Calculated properties

crystal	case	functional	remark	work function [eV]
ordered TiS0.5Se1.5	atomically thin sheet	DFT-LDA	doubtful	5.6
Br1 C1 Y1	atomically thin sheet	GGA-PBE	-	4.6
Mo1 Re1 S2 Se2	atomically thin sheet, biaxial in-plane strain ε = +1%	GGA-PBE	doubtful	4.1
SnTiS2Se2	sheet	r2SCAN meta-GGA	doubtful	6.1
Hf1 S2 Se2 W1	atomically thin sheet	WC	-	5.1
Mo2ZrSe6	sheet, on the lattice of Hf2ZrSe6	GGA-PBEsol	-	5.6
C	atomically thin sheet	GGA-PBE	doubtful	4.3
Br3 Cl1 Fe1 Mg1	atomically thin sheet, +4% in-plane uniaxial strain perpendicular to the shortest lattice vector, other dimensions fixed	GGA-PBEsol	-	5.3
C1 Nb2 O2	atomically thin sheet, biaxial in-plane strain ε = +1%	GGA-PBE	-	5.7
ordered SnS1.5Te0.5	atomically thin sheet	r2SCAN meta-GGA	doubtful: the cells may differ in a second way, such as a distortion that only some of them made, so their differences needn't come from the stated change	5.2
Nb1 S1 Se1	atomically thin sheet, biaxial in-plane strain ε = +2%	GGA-PBE	doubtful	6.0
I1 P1 W1	atomically thin sheet, in the unit cell of WPBr	GGA-PBE	doubtful	5.2
niobium sulfide (NbS2)	atomically thin sheet	GGA-PBEsol	-	6.1
vanadium tin selenide (VSnSe4)	atomically thin sheet, uniaxial ε = -2% along the shortest lattice translation	GGA-PBE	-	5.3
FeI2	sheet	WC	-	4.9
vanadium tin sulfide (VSnS4)	atomically thin sheet, biaxial in-plane strain ε = +0.75%	DFT-LDA	-	6.1
copper tin oxide (CuSnO2)	atomically thin sheet, uniaxial ε = +2% along the shortest lattice translation	r2SCAN meta-GGA	doubtful	5.3
NbWSe4	sheet, +1.5% biaxial strain in its plane	vdW-DF	-	5.5
PbSnGeS4	sheet	GGA-PBEsol	doubtful	6.2
Zr2P2ClBr	sheet, -1% biaxial strain in its plane	AM05	doubtful	3.9
zirconium telluride (ZrTe2)	atomically thin sheet	DFT-LDA	-	5.1
Br2 Cl1 Ni2 P1	atomically thin sheet, uniaxial strain of -3% in the sheet plane, transverse to the shortest primitive vector	RPBE	doubtful	5.6
ordered Zr0.5Ti0.5Se2	atomically thin sheet	GGA-PBEsol	-	5.4
tin bismuth selenide (SnBi2Se4)	atomically thin sheet	rev-vdW-DF2	doubtful	5.2